DFT results

crystal & space group & method & result \\
\hline
MgV$_6$O$_{15}$ & Cm, no. 8 & r²SCAN+U & elastic constant C$_{11}$ 75.9 GPa; elastic constant C$_{12}$ 49.9 GPa; elastic constant C$_{13}$ 37.5 GPa; elastic constant C$_{22}$ 246 GPa; elastic constant C$_{23}$ 77.0 GPa; elastic constant C$_{33}$ 153 GPa \\
Sc$_2$Mg$_2$IrIn$_6$ & P4/mmm, no. 123 & r²SCAN & ρλ along the worst axis 41.8 ×10⁻¹⁶ Ω m² \\
C12H8F12I2N2 & P-1 & r²SCAN+SOC & magnitude of the valence-band spin splitting 0.00 meV; spin-splitting parameter α of the valence band 0.00 eV Å; spin splitting of the conduction band 0.00 meV; CB spin-splitting coefficient α 0.00 eV Å \\
Tl$_2$U$_3$O$_8$(IO$_3$)$_4$ & P$\bar{1}$, no. 2 & HSE06 & calculated band-gap energy 3.68 eV \\